Simulation summary

Calculations on Hf2CSb (space group R-3m) with rev-vdW-DF2 yield an electronic DOS in a window of about ±0.2 eV centered on the Fermi energy of 0.503 states/eV per atom and a mean carrier speed at the Fermi energy of 5.173 10⁵ m/s.
Calculations on the (110) surface of IrGaGe2 (space group Cmcm) (10.7 Å film) with LDA yield an electronic DOS in a window of about ±0.2 eV centered on the Fermi energy of 0.306 states/eV per atom.
With PBEsol, we obtain for a (110)-oriented tetragonal Sc2ZrPd surface (space group P4/mmm, #123) (slab thickness = 9.3 Å) an electronic DOS in a window of about ±0.2 eV centered on the Fermi energy of 0.981 states/eV per atom.
Calculations on YNbSi (space group P4/nmm) with HSE06 yield an electronic DOS in a window of about ±0.2 eV centered on the Fermi energy of 0.909 states/eV per atom.
With r²SCAN, we obtain for L21 GdCu2In an electronic DOS in a window of about ±0.2 eV centered on the Fermi energy of 0.329 states/eV per atom, a mean carrier speed at the Fermi energy of 7.023 10⁵ m/s, a spin polarisation near the Fermi level of -17.21 % and a maximum atom-resolved spin moment of 6.823 Bohr magnetons.
With OFR2, we obtain for a (100)-oriented monoclinic Y2Cu2O5 surface (space group C2/m, #12) (slab thickness = 22.9 Å) an electronic DOS in a window of about ±0.2 eV centered on the Fermi energy of 0.301 states/eV per atom.
With BEEF-vdW, we obtain for a (110)-oriented tetragonal VSn surface (space group I4/mmm, #139) (slab thickness = 9.0 Å) an electronic DOS in a window of about ±0.2 eV centered on the Fermi energy of 1.032 states/eV per atom.
With PBEsol, we obtain for the (110) surface of Zr4Ag (space group I4/m) (10.0 Å film) an electronic DOS in a window of about ±0.2 eV centered on the Fermi energy of 1.454 states/eV per atom.